Calculated properties

The recoil ejection of Cl from the surface of initially bare amorphous InGaZnO4, then modified (added HCl: 6.0 per nm²) (kick along the outward normal to the Cl atom, which has 1 Cl-Zn bond to the surface and lies 0.59 Å below the highest atom, 1.16 nm² cell at 0 K) was studied in r²SCAN molecular dynamics (remark: not checked against measurements; a learned potential made the glass), where its outward kinetic energy left to the Cl once it has escaped (estimated after a recoil of 5.093 eV) equals 0.14 eV and its outward kinetic energy left to the Cl once it has escaped (estimated after a recoil of 6.928 eV) equals 2.06 eV.